According to MACE-MPA-0 (machine-learned potential), V(Ir) (q = 0) in tetragonal intermetallic ZrIrIn5 (space group P4/mmm, No. 123) (pure-element reservoirs, 28-atom supercell) has a formation energy E_f of 1.15 eV.
According to vdW-DF3-opt1, Li(Mg) in cubic intermetallic MgPt6Pd (space group Fm-3m, No. 225) (site fraction 1/4) has a DOS near EF (about ±0.4 eV) of 1.007 states/eV per atom.
At the DFT (PBEsol) level, Y(Am) in a sheet of americium oxybromide (12.5% Y doping) (remark: doubtful) shows a DOS near EF (about ±0.4 eV) of 1.347 states/eV per atom and a spin polarization around the Fermi energy of 100 %.
According to AK13, K(Ce) in fluorite ceria (site fraction 1/8) has a net spin magnetic moment per cell of 3.002 Bohr magnetons and a maximum local spin moment of 0.231 Bohr magnetons.
At the WC level, BaMgPt2Al (space group I-4m2) shows a DOS near EF (about ±0.4 eV) of 0.439 states/eV per atom.
According to rMS-RPBEl, a vanadium-on-Sn substitution in orthorhombic CdSnPSb (space group I212121, No. 24) (site fraction 1/8) has a net spin magnetic moment per cell of 1.027 Bohr magnetons and a maximum local spin moment of 1.648 Bohr magnetons.
According to SevenNet-l3i5 (machine-learned potential), rhombohedral calcium ruthenium oxide (Ca4RuO6) (space group R-3c, No. 167) has a volume per atom of 13.1 Å^3/atom.
According to DFT (PBEsol), orthorhombic intermetallic Ti5Nb4 (space group Fmmm, No. 69) has a DOS near EF (about ±0.4 eV) of 1.628 states/eV per atom and a largest normal-mode wavenumber at the simulation cell's Brillouin-zone center of 209.7 cm⁻¹.
According to DFT (r2SCAN), Ga substituting for Ge in SrMg2Zn2Ge2 (space group R-3m) (1 in 8) has a DOS near EF (about ±0.4 eV) of 0.222 states/eV per atom.
According to HSEsol, Te(Se) (site 2 of 3) in triclinic Pb7S4Se3 (space group P1, No. 1) (site fraction 1/6) has a calculated width of the largest electronic gap close to EF of 0.507 eV and a calculated HOMO-LUMO gap of 0.507 eV.
At the DFT (r2SCAN) level, Sn(Ta) in D022 tantalum trialuminide (site fraction 1/9) shows a length of lattice vector a of 3.879 Å, a unit-cell edge length c of 8.511 Å, a ⟨dNN⟩ (dopant site, 12-fold coordination) of 2.911 Å and a change in cell volume per atom of 2.331 %.
According to DFT (LDA), Sc(Pb) in trigonal Pb3Ga3Ge2SbO14 (space group P321, No. 150) (site fraction 1/6) (remark: doubtful: it includes the strain energy of another functional's geometry) has a substitution energy of -3.74 eV.